formula & space group & functional & energy spacing of the two uppermost valence bands [eV] \\
\hline
monoclinic AgHfO$_{5}$P & C2/c, no. 15 & r2SCAN meta-GGA & 0.00 \\
trigonal Cl$_{2}$La$_{2}$Si & P$\bar{3}$m1, no. 164 & r2SCAN+rVV10 & 0.00 \\
Na4OAt2 & I4/mmm & r2SCAN+rVV10 & 0.00 \\
tetragonal TlAgPbF$_{6}$ (thallium silver lead fluoride) & P4$_{2}$nm, no. 102 & r2SCAN meta-GGA & 0.00 \\